Within harmonic transition-state theory on RPBE//rev-vdW-DF2, the dissociation of adsorbed HCl into adsorbed Cl and H on Al-terminated Al3Ti(110) is found to have a log10 of the forward rate coefficient in s⁻¹ at 200 °C of 9.4, a log10 of the forward rate coefficient in s⁻¹ at 300 °C of 9.8, a log10 of the forward rate coefficient in s⁻¹ at 400 °C of 10.1, a log10 kb (s⁻¹ per site, unit coverages) at 300 °C of 1.8 and a log10 of the reaction probability per gas-surface collision at 300 °C of -3.8.